Computed values

With DD-r²SCAN, we obtain for the complex formed by Si substituting for Al and Zr substituting for Al (Si_Al–Zr_Al) in alpha-Al2O3 (#167) (most stable configuration of each charge state) (remark: not checked against measurements) an Ω_rel for q = -2 with EF at the valence-band maximum of 26.2 Å^3, a relaxation volume for q = -2, EF at the CBM of 10.1 Å^3, a dΔE_f/dε for (001) in-plane biaxial strain (positive in tension), q = -2, εF = 0 at the VBM of -1138 meV/% and a formation energy change per unit tensile strain under [100] uniaxial stress, q = -2, EF at the valence band maximum of -401 meV/%.
With HSE06, we obtain for Be on Zn's site next to a vacancy of Zn in wurtzite ZnO (P63mc) (in the lowest form on its migration path) (remark: a rival form or path lies close; not checked against measurements) an Ω_rel for q = -2 with EF at the valence-band maximum of -10.6 Å^3 and a relaxation volume for q = -2, EF at the CBM of -15.7 Å^3.
With HSE06, we obtain for the complex formed by Sn substituting for Ga and a F interstitial (Sn_Ga–F_i) in wurtzite GaN (#186) (most stable configuration of each charge state) (remark: not checked against measurements) a defect relaxation volume for q = 0 of 13.9 Å^3, a strain derivative of the formation energy in charge state 0 under tensile biaxial strain in the (001) plane of -273 meV/%, a rate of change of the formation energy with uniaxial-stress tensile strain along [100], q = 0, lowest value over orientations of -97 meV/% and a highest slope of formation energy vs. tensile strain among defect orientations, uniaxial stress along [100], charge 0 of -84 meV/%.
With r2SCAN, we obtain for the complex formed by Ca substituting for Al and Zr substituting for Al (Ca_Al–Zr_Al) in w-AlN (most stable configuration of each charge state) (remark: not checked against measurements) a defect relaxation volume for q = 0 of 20.6 Å^3, a strain derivative of the formation energy in charge state 0 under tensile biaxial strain in the (001) plane of -518 meV/% and a slope of defect formation energy vs. axial tensile strain, uniaxial stress in the [100] direction, q = 0 of -185 meV/%.
Calculations on Re substituting for Ga (Re_Ga) in CuAu-type In0.5Ga0.5As (alloy with ordered site occupancies, energetically preferred defect structure taken separately for each charge) with HSE06 (remark: not checked against measurements) yield an Ω_rel for q = +1 with EF at the valence-band maximum of 0.2 Å^3, a relaxation volume for q = +1, EF at the CBM of 16.9 Å^3, a dΔE_f/dε for (001) in-plane biaxial strain (positive in tension), q = +1, εF = 0 at the VBM of -30 meV/% and a strain derivative of the defect formation energy, dE_f/dε, for uniaxial tensile stress along [100] (tetragonal cell axes), q = +1, EF at the VBM of -15 meV/%.
Calculations on the complex formed by Be substituting for Si and an O interstitial (Be_Si–O_i) in 4H-SiC (#186) (most stable configuration of each charge state) with r2SCAN (remark: not checked against measurements) yield an Ω_rel for q = -2 with EF at the valence-band maximum of 7.8 Å^3, a relaxation volume for q = -2, EF at the CBM of 7.1 Å^3, a dΔE_f/dε for (001) in-plane biaxial strain (positive in tension), q = -2, εF = 0 at the VBM of -16 meV/%, a strain derivative of the defect formation energy for uniaxial stress along [100] (tensile strain positive), charge state -2, EF at the VBM, minimum over defect orientations of -24 meV/% and a maximum strain derivative of the defect formation energy over orientations, uniaxial tension along [100], charge state -2, Fermi level at the VBM of 28 meV/%.
With PBEsol, we obtain for interstitial Zn in rutile GeO2 (P42/mnm) (in the lowest form on its migration path) (remark: not checked against measurements) an Ω_rel for q = +2 with EF at the valence-band maximum of 17.0 Å^3 and a relaxation volume for q = +2, EF at the CBM of 33.5 Å^3.
Calculations on Mg on C's site next to a vacancy of C in C (Fd-3m) (in its lowest form at each charge) with HSE06 (remark: the spin is unsure) yield an Ω_rel for q = -1 with EF at the valence-band maximum of 6.2 Å^3, a relaxation volume for q = -1, EF at the CBM of 5.3 Å^3, a minimum dE_f/dε over defect orientations for biaxial tensile strain in the (001) plane, q = -1, EF at the VBM of -402 meV/%, a max. slope of formation energy vs. (001) biaxial tensile strain across orientational variants of the defect, q = -1, EF = VBM of -277 meV/%, a strain derivative of the defect formation energy for uniaxial stress along [110] (tensile strain positive), charge state -1, EF at the VBM, minimum over defect orientations of -289 meV/% and a maximum strain derivative of the defect formation energy over orientations, uniaxial tension along [110], charge state -1, Fermi level at the VBM of -96 meV/%.
Calculations on S trapped at a vacancy of Pt in PtAl2 (Fm-3m) (S next to 8 Al) with r2SCAN (remark: rough, from a coarse k-mesh) yield a V_rel of 3.6 Å^3.
With r2SCAN, we obtain for a He interstitial (He_i) in cubic CaF2 (lowest-energy structure on the migration pathway) (remark: not checked against measurements) a defect relaxation volume for q = 0 of 2.4 Å^3.
With DD-r²SCAN, we obtain for the complex formed by substitutional Ga and substitutional Pt (Ga_Si–Pt_Si) in diamond cubic Si (most stable configuration of each charge state) (remark: the spin is unsure) an Ω_rel for q = -1 with EF at the valence-band maximum of 1.1 Å^3, a relaxation volume for q = -1, EF at the CBM of 3.9 Å^3, a minimum dE_f/dε over defect orientations for biaxial tensile strain in the (001) plane, q = -1, EF at the VBM of -90 meV/%, a max. slope of formation energy vs. (001) biaxial tensile strain across orientational variants of the defect, q = -1, EF = VBM of 31 meV/%, a strain derivative of the defect formation energy for uniaxial stress along [110] (tensile strain positive), charge state -1, EF at the VBM, minimum over defect orientations of -138 meV/% and a maximum strain derivative of the defect formation energy over orientations, uniaxial tension along [110], charge state -1, Fermi level at the VBM of 54 meV/%.
Calculations on C on P's site next to P on In's site in zinc-blende InP (F-43m) (in its lowest form at each charge) with DD-r²SCAN yield an Ω_rel for q = -1 with EF at the valence-band maximum of -26.5 Å^3, a relaxation volume for q = -1, EF at the CBM of -40.6 Å^3, a dΔE_f/dε for (001) in-plane biaxial strain (positive in tension), q = -1, εF = 0 at the VBM of 107 meV/%, a strain derivative of the defect formation energy for uniaxial stress along [110] (tensile strain positive), charge state -1, EF at the VBM, minimum over defect orientations of 51 meV/% and a maximum strain derivative of the defect formation energy over orientations, uniaxial tension along [110], charge state -1, Fermi level at the VBM of 55 meV/%.
With HSE06, we obtain for a Rh interstitial (Rh_i) in ZB GaAs (most stable configuration of each charge state) a defect relaxation volume for q = 0 of 9.4 Å^3, a lowest (most negative or least positive) strain derivative of the formation energy among defect orientations, (001) biaxial tension, q = 0 of -78 meV/%, a largest (most positive or least negative) strain derivative of the formation energy among defect orientations, (001) biaxial tension, q = 0 of 10 meV/%, a rate of change of the formation energy with uniaxial-stress tensile strain along [110], q = 0, lowest value over orientations of -38 meV/% and a highest slope of formation energy vs. tensile strain among defect orientations, uniaxial stress along [110], charge 0 of 15 meV/%.
Calculations on migration of the N interstitial in W2C (#162) (ground state N on a C site with the C kicked out, highest saddle point for in-plane migration in (001), N coordinated by 4 W) with r2SCAN (remark: rough, from a coarse k-mesh) yield a V_rel of 7.2 Å^3.
With HSE06, we obtain for the complex formed by Ga substituting for Mg and Ti substituting for Mg (Ga_Mg–Ti_Mg) in B1 MgO (most stable configuration of each charge state) (remark: not checked against measurements) an Ω_rel for q = -1 with EF at the valence-band maximum of 16.4 Å^3 and a relaxation volume for q = -1, EF at the CBM of 6.1 Å^3.
With DD-r²SCAN, we obtain for the complex formed by Ge substituting for Si and a vacant Si site (Ge_Si–Vac_Si) in α-quartz SiO2 (#154) (most stable configuration of each charge state) (remark: depends on the cell's size; not checked against measurements) an Ω_rel for q = -1 with EF at the valence-band maximum of -45.1 Å^3 and a relaxation volume for q = -1, EF at the CBM of -65.7 Å^3.
With r2SCAN, we obtain for migration of the Al vacancy in Al2Au (#225) (diffusion of the material's own atoms) a relaxation volume Ω_rel of the lowest-energy state of -2.5 Å^3 and a saddle-point relaxation volume of 1.2 Å^3.
With r2SCAN, we obtain for a Ca interstitial (Ca_i) in anatase TiO2 (lowest-energy structure on the migration pathway) (remark: a rival form or path lies close; not checked against measurements) an Ω_rel for q = +2 with EF at the valence-band maximum of 15.6 Å^3 and a relaxation volume for q = +2, EF at the CBM of 14.5 Å^3.
Calculations on the complex formed by N substituting for O and Y substituting for Zr (N_O–Y_Zr) in monoclinic ZrO2 (#14) (most stable configuration of each charge state) with HSE06 (remark: not checked against measurements) yield an Ω_rel for q = +1 with EF at the valence-band maximum of 9.0 Å^3 and a relaxation volume for q = +1, EF at the CBM of 8.4 Å^3.
Calculations on the complex formed by C substituting for O and La substituting for Hf (C_O–La_Hf) in o-HfO2 (#29) (most stable configuration of each charge state) with HSE06 (remark: not checked against measurements) yield an Ω_rel for q = +1 with EF at the valence-band maximum of 17.1 Å^3, a relaxation volume for q = +1, EF at the CBM of 18.5 Å^3, a dΔE_f/dε for (001) in-plane biaxial strain (positive in tension), q = +1, εF = 0 at the VBM of -426 meV/% and a formation energy change per unit tensile strain under [100] uniaxial stress, q = +1, EF at the valence band maximum of -268 meV/%.
With DD-r²SCAN, we obtain for Zn on Sn's site next to a vacancy of O in rutile SnO2 (P42/mnm) (in its lowest form at each charge) (remark: not checked against measurements) a defect relaxation volume for q = 0 of 0.7 Å^3, a strain derivative of the formation energy in charge state 0 under tensile biaxial strain in the (001) plane of -15 meV/% and a slope of defect formation energy vs. axial tensile strain, uniaxial stress in the [100] direction, q = 0 of -3 meV/%.
Calculations on Zr substituting for Ga (Zr_Ga) in zinc-blende GaP (#216) (most stable configuration of each charge state) with r2SCAN (remark: not checked against measurements) yield an Ω_rel for q = -1 with EF at the valence-band maximum of 12.3 Å^3, a relaxation volume for q = -1, EF at the CBM of 15.4 Å^3, a dΔE_f/dε for (001) in-plane biaxial strain (positive in tension), q = -1, εF = 0 at the VBM of -78 meV/% and a formation energy change per unit tensile strain under [110] uniaxial stress, q = -1, EF at the valence band maximum of -38 meV/%.
Calculations on La on Hf's site next to Y on Hf's site in HfSiO4 (I41/amd) (in its lowest form at each charge) with HSEsol (remark: not checked against measurements) yield a defect relaxation volume for q = 0 of 25.8 Å^3.
Calculations on the complex formed by substitutional C and substitutional S (C_Ge–S_Ge) in diamond-cubic Ge (most stable configuration of each charge state) with DD-r²SCAN yield a defect relaxation volume for q = 0 of -16.9 Å^3, a strain derivative of the formation energy in charge state 0 under tensile biaxial strain in the (001) plane of 101 meV/%, a rate of change of the formation energy with uniaxial-stress tensile strain along [110], q = 0, lowest value over orientations of -16 meV/% and a highest slope of formation energy vs. tensile strain among defect orientations, uniaxial stress along [110], charge 0 of 115 meV/%.
Calculations on Br migration by the interstitial mechanism in RhSi (Pnma) (at rest Br takes a site of Si and pushes that atom out, at the highest saddle for diffusion in three dimensions, Br next to 3 Rh and 3 Si, host Si displaced off the lattice sites) with r2SCAN (remark: rough, from a coarse k-mesh) yield a V_rel of 30.5 Å^3.
With r2SCAN, we obtain for a B interstitial (B_i) in V (#229) (most favorable position, B 6-fold coordinated by V) (remark: run without spin, though r2SCAN would give the crystal moments; rough, from a coarse k-mesh) a V_rel of 8.9 Å^3.
With HSE06, we obtain for a Co interstitial (Co_i) in cubic Sc2O3 (lowest-energy structure on the migration pathway) (remark: not checked against measurements) an Ω_rel for q = +1 with EF at the valence-band maximum of 6.1 Å^3 and a relaxation volume for q = +1, EF at the CBM of 7.4 Å^3.
With r2SCAN, we obtain for the complex formed by Li substituting for Be and Li substituting for Be (Li_Be–Li_Be) in wurtzite BeO (most stable configuration of each charge state) (remark: not checked against measurements) an Ω_rel for q = -1 with EF at the valence-band maximum of 9.6 Å^3, a relaxation volume for q = -1, EF at the CBM of 1.7 Å^3, a dΔE_f/dε for (001) in-plane biaxial strain (positive in tension), q = -1, εF = 0 at the VBM of -345 meV/%, a strain derivative of the defect formation energy for uniaxial stress along [100] (tensile strain positive), charge state -1, EF at the VBM, minimum over defect orientations of -135 meV/% and a maximum strain derivative of the defect formation energy over orientations, uniaxial tension along [100], charge state -1, Fermi level at the VBM of -127 meV/%.
Calculations on the complex formed by Cl substituting for O and a vacant Cu site (Cl_O–Vac_Cu) in cuprite Cu2O (most stable configuration of each charge state) with DD-r²SCAN (remark: not checked against measurements) yield an Ω_rel for q = -1 with EF at the valence-band maximum of -6.5 Å^3 and a relaxation volume for q = -1, EF at the CBM of -9.8 Å^3.
With HSE06, we obtain for the complex formed by Al substituting for Si and antisite Si on the N sublattice (Al_Si–Si_N) in β-Si3N4 (most stable configuration of each charge state) (remark: the pair may not be bound; not checked against measurements) an Ω_rel for q = -2 with EF at the valence-band maximum of 14.9 Å^3, a relaxation volume for q = -2, EF at the CBM of 10.5 Å^3, a dΔE_f/dε for (001) in-plane biaxial strain (positive in tension), q = -2, εF = 0 at the VBM of -240 meV/%, a strain derivative of the defect formation energy for uniaxial stress along [100] (tensile strain positive), charge state -2, EF at the VBM, minimum over defect orientations of -170 meV/% and a maximum strain derivative of the defect formation energy over orientations, uniaxial tension along [100], charge state -2, Fermi level at the VBM of 31 meV/%.
Calculations on the complex formed by F substituting for O and Hf substituting for Y (F_O–Hf_Y) in cubic Y2O3 (most stable configuration of each charge state) with r2SCAN (remark: the pair may not be bound; not checked against measurements) yield an Ω_rel for q = +2 with EF at the valence-band maximum of -5.2 Å^3, a relaxation volume for q = +2, EF at the CBM of 3.5 Å^3, a minimum dE_f/dε over defect orientations for biaxial tensile strain in the (001) plane, q = +2, EF at the VBM of 38 meV/%, a max. slope of formation energy vs. (001) biaxial tensile strain across orientational variants of the defect, q = +2, EF = VBM of 58 meV/%, a strain derivative of the defect formation energy for uniaxial stress along [110] (tensile strain positive), charge state +2, EF at the VBM, minimum over defect orientations of 10 meV/% and a maximum strain derivative of the defect formation energy over orientations, uniaxial tension along [110], charge state +2, Fermi level at the VBM of 24 meV/%.
With DD-r²SCAN, we obtain for the complex formed by Fe substituting for Ga and Hf substituting for Ga (Fe_Ga–Hf_Ga) in β-Ga2O3 (most stable configuration of each charge state) (remark: not checked against measurements) an Ω_rel for q = +1 with EF at the valence-band maximum of 10.0 Å^3 and a relaxation volume for q = +1, EF at the CBM of 17.2 Å^3.